DFT results

Compound; System; Theory; Remark; ¹⁷O NMR quadrupolar coupling parameter C_Q [MHz]
amorphous InGaZnO4; "O atom (bonded to 1 In and 2 Ga; 3.80 Å from the defect) at an O vacancy (charge 0; the missing O was bonded to 3 In and 1 Ga; nearest metals In at 1.7 Å, In at 2.2 Å, Ga at 2.2 Å, In at 2.3 Å and Ga at 3.5 Å)"; HSE06 on r2SCAN geometries; "such values missed their lab check; a learned potential made the glass; it may ionize in a larger cell"; 5.49